Simulation summary

monoclinic CoMnFeF6 [Cm, monoclinic] / r2SCAN+U / ΔH_f: -2.58 eV per atom
orthorhombic NiZnGe [Cmce, orthorhombic] / DFT-r2SCAN / incompressibility: 119 GPa
hexagonal Hf2Al3C4 [P63/mmc, hexagonal] / DFT-PBE / mass density: 7.55 g/cc / energy relative to competing phases: -1 meV per atom / cohesive energy E_c: 6.54 eV per atom / N(E_F): 0.10 per eV per atom
tetragonal YbOs2Si2 [I4/mmm, tetragonal] / DFT-r2SCAN / volume per atom: 16.6 A^3/atom
rhombohedral ordered Hf0.75Zr0.25 [R3m, rhombohedral] / DFT-r2SCAN / ΔH_f: 0.05 eV per atom
monoclinic LiLaMo2O8 [C2, monoclinic] / DFT-r2SCAN / net magnetization: 0.00 Bohr magnetons per atom
Li3CuO2 [P42/mnm] / DFT-r2SCAN / ΔH_f: -1.50 eV per atom
orthorhombic Fe2Rh2O5F3 [Amm2, orthorhombic] / r2SCAN+U / net magnetization: 0.07 Bohr magnetons per atom
CsAlI4 [I-4] / G0W0 with the Bethe-Salpeter equation (from r2SCAN) / lowest direct excitonic transition energy from G₀W₀ and the Bethe–Salpeter equation: 4.92 eV / calculated exciton binding energy included in the optical gap: 1.14 eV
cubic CoNiGa2 [Fm-3m, cubic] / DFT-r2SCAN / mass density: 8.94 g/cc / energy relative to competing phases: 33 meV per atom / cohesive energy E_c: 4.05 eV per atom / N(E_F): 0.23 per eV per atom
monoclinic DyAl(BO3)2 [C2, monoclinic] / r2SCAN+rVV10 (remark: 4f moments left out) / net magnetization: 0.00 Bohr magnetons per atom
Ca2BiO2(AsO4) [Cmc21] / DFT-PBE / net magnetization: 0.00 Bohr magnetons per atom